First-principles data

1. Ni2Cl3Br [#12]: rev-vdW-DF2 average spacing between neighboring layers 5.826 Å
2. Ga2Cu2SeS3 [#139]: PBEsol volume 16.1 Å^3/atom
3. Ge2Si [P3m1], Sb substituting for Ge (site 3 of 8), 4.17% Sb: GFN1-xTB (tight binding) calculated energy separation between the highest filled and lowest empty states 0.000 eV
4. Ga4P3As [Cm]: PBEsol unit cell dimension a 12.88 Å, unit-cell parameter b 3.884 Å, c-axis lattice parameter 6.726 Å, theoretical density 4.478 g/cm³, mean nearest-neighbour distance 2.362 Å, conventional unit-cell parameter β 100.0 degrees
5. wurtzite boron phosphide, (10-10) face, d_slab = 11.1 Å: PBE electron affinity χ 4.46 eV
6. SnKCsCl6 [#216]: PBE+D3(BJ) (remark: doubtful) harmonic mean of the directional hole effective masses 1.872 mₑ
7. Ga5Al2PAs6 [R3m], neutral As vacancy (site 1 of 6), 42-atom cell, from the pure elements: PET-OMat-S (machine-learned potential) formation energy E_f 2.91 eV
8. alpha-quartz SiO2 [P3221], (0001) surface, 9.1 Å film: r²SCAN electron affinity χ 4.29 eV [measured: SiO2 (amorphous): electron affinity 0.9 eV (298 K)]
9. HfTi3CN [Amm2], W substituting for Hf, 1 in 4: PBEsol density of states within about 0.4 eV of the Fermi energy 0.527 states/eV per atom
10. Sb3InGa2Se6Te3, sheet: PBEsol mean nearest-neighbour distance 2.759 Å, height difference Δz between the highest and lowest atoms 6.612 Å, unit cell dimension a 6.854 Å, average nearest-neighbor distance around Ga (CN = 6) 2.687 Å, average nearest-neighbor distance around In (CN = 6) 2.800 Å
11. titanium monoselenide [#62]: LDA density of states within about 0.2 eV of the Fermi energy 0.548 states/eV per atom
12. L12 InPt3 [#221]: PBEsol density of states within about 0.4 eV of the Fermi energy 0.659 states/eV per atom
13. zinc blende aluminum phosphide, (1 1 0) face, d_slab = 3.9 Å: PBEsol ionization potential 6.06 eV
14. ilmenite-type LiNbO3 [R-3], (0001) surface, 18.9 Å film: optB88-vdW ionization potential 6.93 eV
15. IrAg3 [#221]: MACE-MPA-0 (machine-learned potential) volume 16.9 Å^3/atom
16. TiTa3C4 [#47], neutral point defect Va_Ta (site 1 of 2), 32-atom supercell: PBE density of states within about 0.4 eV of the Fermi energy 0.271 states/eV per atom
17. ZrYCl2 [#160]: PBE+D3(BJ) (remark: without LO-TO splitting) highest phonon wavenumber at q = 0 (without LO–TO splitting) 303 cm^-1
18. Re2YSiB [#63]: MACE-MPA-0 (machine-learned potential) isotropic shear modulus μ (Hill approximation) 60.32 GPa, E_VRH 162.0 GPa, ω_max(Γ) of the simulation cell 661.0 cm^-1, Poisson's ratio (Voigt–Reuss–Hill average) 0.343, longitudinal wave speed cL in a polycrystal 4.967 km/s, polycrystalline shear wave velocity 2.429 km/s
19. Al3InN4 [Pm-3m]: PW91 calculated largest gap near EF 1.903 eV, calculated energy separation between the highest filled and lowest empty states 1.903 eV
20. WZrHf2C4 [#12], (0 1 0) face, d_slab = 6.4 Å: PBEsol surface energy γ 3.34 J m⁻²
21. VNbAg6O8 [#5]: PBEsol heat of formation -1.14 eV per atom
22. PtCo2Fe3 [#10]: EAM (force field) isotropic shear modulus μ (Hill approximation) 78.30 GPa, E_VRH 209.9 GPa, Poisson's ratio (Voigt–Reuss–Hill average) 0.340, longitudinal wave speed cL in a polycrystal 5.292 km/s, polycrystalline shear wave velocity 2.603 km/s, elastic-constant Debye temperature TD 385.4 K
23. H4NF-I, (10-10) face, d_slab = 3.8 Å: LDA surface energy γ 0.23 J m⁻²
24. NiCo3GeSi3 [#146], neutral point defect Va_Ni, 32-site supercell, all Δμ = 0 relative to the elemental phases: PBEsol formation energy E_f 1.29 eV
25. Co12Ir3Pd [#187]: SevenNet-l3i5 (machine-learned potential) C44 61.77 GPa, ω_max(Γ) of the simulation cell 289.1 cm^-1, mixing enthalpy with respect to P-6m2 IrCo3 and P-6m2 PdCo3 14.00 meV/atom, Poisson's ratio (Voigt–Reuss–Hill average) 0.342, longitudinal wave speed cL in a polycrystal 5.116 km/s, polycrystalline shear wave velocity 2.509 km/s
26. Al2InSb3 [#156], (11-20) face, d_slab = 8.8 Å: LDA mean nearest-neighbour distance 2.655 Å, separation of the film's two opposite outermost atomic planes 7.530 Å, shortest interatomic distance d_min 2.621 Å
27. MgPbO2 [P4mm]: LDA heat of formation -1.89 eV per atom
28. GaSe, sheet: PBE0@PBE electron affinity χ 3.02 eV
29. InSc3O6 [#7]: r²SCAN calculated band gap Eg 4.41 eV
30. PtIrGeSi [#31], (1 0 0) face, d_slab = 10.8 Å: optB86b-vdW (remark: doubtful: it includes the strain energy of another functional's geometry) surface energy γ 1.97 J m⁻²
31. BiCa2 [#139], (0 0 1) face, d_slab = 8.5 Å: PW91 (remark: doubtful: it includes the strain energy of another functional's geometry) surface energy γ 0.42 J m⁻²
32. aluminum nitride [#225], (1 1 0) face, d_slab = 4.3 Å: PBE+D3(BJ) (remark: doubtful: it includes the strain energy of another functional's geometry) surface energy γ 4.05 J m⁻²